Computed values

Q: What does GGA-PBEsol give for a sheet of Si3H?
A: The conduction band minimum below the vacuum level is 3.8 eV.

Q: What does B3LYP give for In2Ga2AlP5 in Cm?
A: The computed energy gap is 2.5 eV.

Task: estimate the PBEsol+D3(BJ) result for a neutral interstitial hydrogen atom (H_i) in BiF5 in I4/m (24-atom host supercell, Bi-rich regime) (remark: doubtful: it includes the strain energy of another functional's geometry).
Answer: formation energy E_f -2.1 eV

Q: What does PBEsol+D3(BJ) give for the (110) surface plane of β-brass (CuZn) in Pm-3m (10.5 Å thick layer)?
A: The density of states within about 0.2 eV of the Fermi energy is 0.352 states/eV per atom.

Q: What does PET-MAD-S 1.6 (machine-learned potential) give for NaLiAg2Cl4 in Pmm2?
A: The ΔH_f is -1.4 eV/atom.

Task: estimate the GGA-PBE result for Ag3PdZn4 in R-3m (remark: doubtful: it includes the strain energy of another functional's geometry).
Answer: mixing enthalpy with respect to R-3m AgZn and R-3m PdZn -10.36 meV per atom

Q: What does GGA-PBE give for sulfur-site tellurium (Te_S) (site 1 of 3) in a sheet of TaSn2S3Se3 (1 of 9 replaced) (remark: doubtful)?
A: The electron work function is 5.4 eV.

Task: estimate the GGA-PBE result for Zr2AlN in P63/mmc.
Answer: ΔH_f -1.1 eV/atom

Q: What does GGA-PBEsol give for the (110) surface of FeAl in Pm-3m (4.1 Å film)?
A: The net spin moment is 1.1 μB/atom.

Task: estimate the GGA-PBEsol result for ordered SrTe0.5Se0.5 in P4/mmm.
Answer: K_0 40 GPa

Q: What does r2SCAN+D3(BJ) give for tin-site antimony (Sb_Sn) in Sn2GeSe6 in P-3m1 (1 of 8 replaced)?
A: The density of states within about 0.4 eV of the Fermi energy is 0.129 states/eV per atom.

Task: estimate the MS2 result for the (100) surface plane of BaCuTeF in P4/nmm (4.3 Å thick layer).
Answer: ionisation energy 3.4 eV

Q: What does r²SCAN give for a neutral C vacancy (next to 5 Hf and 1 Ta) in Hf4TaC5 in I4/m (30-atom cell)?
A: The density of states within about 0.4 eV of the Fermi energy is 0.170 states/eV per atom.

Task: estimate the vdW-DF-cx result for a neutral rhodium-site vacancy (V_Rh) in Y2RhZn in P4/mmm (32 atoms per supercell, pure elements as reference) (remark: doubtful: it includes the strain energy of another functional's geometry).
Answer: formation energy E_f 2.0 eV

Q: What does GGA-PBEsol give for the (100) surface plane of NiCu in C2/m (9.9 Å thick layer)?
A: The computed energy gap is 0.0 eV.

Task: estimate the r²SCAN result for the (001) surface of Ga2Al2GeO8 in C2/m (7.6 Å film).
Answer: average nearest-neighbour interatomic distance 1.811 angstrom, film thickness measured between the outermost atomic centers 6.857 angstrom and closest atom–atom distance 1.735 angstrom

In experiments on Pd2Si (P-62m), the work function is 5.1 eV (approximate mid-value of reported values).
Q: What does GGA-PBEsol give for the (10-10) surface plane of hexagonal Pd2Si (5.6 Å thick layer)?
A: The electron work function is 4.8 eV.

Q: What does PET-OMat-S (machine-learned potential) give for a neutral titanium-site vacancy (V_Ti) (next to 6 N) in Ti5CN4 in C2/m (30 atoms per supercell, pure elements as reference)?
A: The formation energy E_f is 3.5 eV.

Task: estimate the GGA-PBEsol result for the (0001) surface plane of Sc2O3 in R-3c (9.6 Å thick layer).
Answer: conduction band minimum below the vacuum level 4.0 eV

Q: What does GGA-PBEsol give for a (001) surface slab of VW2 (approximately 13 Å thick, {110} in cubic notation, with chromium replacing the outermost tungsten)?
A: The electron work function is 4.5 eV.

Q: What does GGA-PBE give for MgZnBi4O12 in Pm (remark: doubtful: it includes the strain energy of another functional's geometry)?
A: The mixing enthalpy with respect to Pmn21 MgBi2O6 and Pmn21 ZnBi2O6 is 0.019 meV per atom.

Task: estimate the MACE-MPA-0 (machine-learned potential) result for the (100) surface plane of HfO2 in P42/nmc (12.4 Å thick layer).
Answer: surface energy per unit area 1.2 J m-2

Q: What does optB88-vdW give for Sb substituting for Se in Ga4TeSeS2 in P3m1 (1 in 4) (remark: doubtful: it includes the strain energy of another functional's geometry)?
A: The ΔE_sub is 2.0 eV.

Task: estimate the HSE06@PBE result for the (110) surface plane of ordered Ge0.5Si0.5O2 in C2221 (15.2 Å thick layer).
Answer: conduction band minimum below the vacuum level 3.6 eV